Ga3AlTeSe3 in #156 by r2SCAN => calculated band gap 1.00 eV
Zn2PAs3 in #36 by r2SCAN => calculated band gap 0.47 eV
V2Te in C2/m, on the lattice of Ti2Te by PBEsol => calculated band gap 0.00 eV
CuS in P3m1 by HSE06 => calculated band gap 0.00 eV